Simulation summary

Formula & System & Theory & Remark & Total electron-impact ionization cross section at 10 eV [Å²] & Total electron-impact ionization cross section at 12 eV [Å²] & Total electron-impact ionization cross section at 15 eV [Å²] & Total electron-impact ionization cross section at 20 eV [Å²] & Total electron-impact ionization cross section at 30 eV [Å²] & Total electron-impact ionization cross section at 50 eV [Å²] \\
\hline
gaseous SbClBr & name: bromochloroantimony & binary-encounter-Bethe (BEB) theory on Hartree-Fock orbitals with an ωB97M-V threshold & not checked against measurements & 0.265 & 0.755 & 2.59 & 5.58 & 9.09 & 11.4 \\
gaseous BMe2(StBu) & name: (tert-butanethiolato)dimethylborane & binary-encounter-Bethe (BEB) theory on Hartree-Fock orbitals with an ωB97M-V threshold & not checked against measurements & 0.177 & 0.779 & 2.52 & 7.45 & 14.6 & 20.5 \\
gaseous SnBrI3 & name: bromotriiodotin & binary-encounter-Bethe (BEB) theory on Hartree-Fock orbitals with an ωB97M-V threshold & not checked against measurements & 0.0488 & 1.54 & 5.80 & 11.8 & 18.3 & 22.0 \\
gaseous ZnEtI & name: ethyliodozinc & binary-encounter-Bethe (BEB) theory on Hartree-Fock orbitals with an ωB97M-V threshold & not checked against measurements & 0.253 & 1.44 & 3.50 & 6.69 & 10.6 & 13.3 \\
gaseous PH2Br & name: bromophosphine & binary-encounter-Bethe (BEB) theory on Hartree-Fock orbitals with an ωB97M-V threshold & not checked against measurements & 0.00804 & 0.467 & 1.71 & 3.91 & 6.51 & 8.23 \\
gaseous Rh(SiH3)(CO)2 & name: dicarbonyl(silyl)rhodium & binary-encounter-Bethe (BEB) theory on Hartree-Fock orbitals with an ωB97M-V threshold & not checked against measurements; Hartree-Fock's electronic state may differ from DFT's & 0.341 & 0.952 & 2.61 & 5.38 & 10.0 & 13.8 \\
gaseous NiF(acac) & name: (acetylacetonato)fluoronickel & binary-encounter-Bethe (BEB) theory on Hartree-Fock orbitals with an ωB97M-V threshold & not checked against measurements; its ionization threshold is unsure; Hartree-Fock's electronic state may differ from DFT's & 0.111 & 0.411 & 1.10 & 3.73 & 8.61 & 13.6 \\
gaseous PtMe3(OH) & name: hydroxotrimethylplatinum & binary-encounter-Bethe (BEB) theory on Hartree-Fock orbitals with an ωB97M-V threshold & not checked against measurements; Hartree-Fock's electronic state may differ from DFT's & 0.149 & 0.468 & 1.78 & 5.30 & 10.6 & 15.2 \\
gaseous Co(SiH3)(CO)2 & name: dicarbonyl(silyl)cobalt & binary-encounter-Bethe (BEB) theory on Hartree-Fock orbitals with an ωB97M-V threshold & not checked against measurements; its ionization threshold is unsure; Hartree-Fock's electronic state may differ from DFT's; a ground state's spin is unsure & 0.301 & 0.835 & 2.19 & 4.37 & 8.11 & 11.2 \\
gaseous CuCl(C2H4) & name: chloro(ethylene)copper & binary-encounter-Bethe (BEB) theory on Hartree-Fock orbitals with an ωB97M-V threshold & not checked against measurements; Hartree-Fock's electronic state may differ from DFT's & 0.128 & 0.770 & 1.90 & 3.90 & 6.98 & 9.90 \\
gaseous InH2Me & name: dihydrido(methyl)indium & binary-encounter-Bethe (BEB) theory on Hartree-Fock orbitals with an ωB97M-V threshold & not checked against measurements & 0.0267 & 0.520 & 1.42 & 3.35 & 5.71 & 7.67 \\
gaseous BH2(SiMe3) & name: (trimethylsilyl)borane & binary-encounter-Bethe (BEB) theory on Hartree-Fock orbitals with an ωB97M-V threshold & not checked against measurements & 0.0448 & 0.463 & 1.76 & 5.37 & 10.4 & 14.2 \\
gaseous NbOCl2 & name: dichlorooxoniobium & binary-encounter-Bethe (BEB) theory on Hartree-Fock orbitals with an ωB97M-V threshold & not checked against measurements; Hartree-Fock's electronic state may differ from DFT's & 0.0656 & 0.215 & 1.04 & 3.71 & 7.24 & 10.2 \\
gaseous C2H5 & name: ethyl radical & binary-encounter-Bethe (BEB) theory on Hartree-Fock orbitals with an ωB97M-V threshold & not checked against measurements & 0.161 & 0.358 & 0.715 & 1.95 & 3.85 & 5.43 \\
gaseous Ni(OH) & name: hydroxonickel & binary-encounter-Bethe (BEB) theory on Hartree-Fock orbitals with an ωB97M-V threshold & not checked against measurements; Hartree-Fock's electronic state may differ from DFT's & 0.211 & 0.479 & 1.07 & 2.00 & 3.38 & 4.58 \\
gaseous SeMe(CF3) & name: methyl(trifluoromethyl)selenium & binary-encounter-Bethe (BEB) theory on Hartree-Fock orbitals with an ωB97M-V threshold & not checked against measurements & 0.116 & 0.530 & 1.31 & 2.92 & 6.08 & 9.21 \\
gaseous B(OH)2 & name: dihydroxoboron & binary-encounter-Bethe (BEB) theory on Hartree-Fock orbitals with an ωB97M-V threshold & not checked against measurements & 0.158 & 0.346 & 0.617 & 1.44 & 3.03 & 4.56 \\
gaseous TeS2 & name: tellurium disulfide & binary-encounter-Bethe (BEB) theory on Hartree-Fock orbitals with an ωB97M-V threshold & not checked against measurements & 0.163 & 1.25 & 3.27 & 6.29 & 9.76 & 11.9 \\
gaseous RuO(OH) & name: hydroxooxoruthenium & binary-encounter-Bethe (BEB) theory on Hartree-Fock orbitals with an ωB97M-V threshold & not checked against measurements; Hartree-Fock's electronic state may differ from DFT's; a ground state's spin is unsure & 0.0746 & 0.247 & 0.989 & 2.63 & 5.05 & 7.23 \\
gaseous Se2 & name: diselenium & binary-encounter-Bethe (BEB) theory on Hartree-Fock orbitals with an ωB97M-V threshold & not checked against measurements & 0.270 & 1.18 & 2.78 & 4.94 & 7.30 & 8.60 \\
gaseous SbH2(NH2) & name: amidodihydridoantimony & binary-encounter-Bethe (BEB) theory on Hartree-Fock orbitals with an ωB97M-V threshold & not checked against measurements & 0.0983 & 0.688 & 1.85 & 3.71 & 6.15 & 7.75 \\
gaseous Si(NMe2)(OMe)3 & name: (dimethylamino)trimethoxysilane & binary-encounter-Bethe (BEB) theory on Hartree-Fock orbitals with an ωB97M-V threshold & not checked against measurements & 0.261 & 0.589 & 1.99 & 6.15 & 13.5 & 20.3 \\
gaseous GaCl(NH2) & name: amidochlorogallium & binary-encounter-Bethe (BEB) theory on Hartree-Fock orbitals with an ωB97M-V threshold & not checked against measurements & 0.131 & 0.414 & 1.54 & 3.51 & 6.09 & 8.18 \\
gaseous SnH2(OH2) & name: aquadihydridotin & binary-encounter-Bethe (BEB) theory on Hartree-Fock orbitals with an ωB97M-V threshold & not checked against measurements & 0.670 & 1.56 & 2.84 & 4.57 & 6.64 & 7.77 \\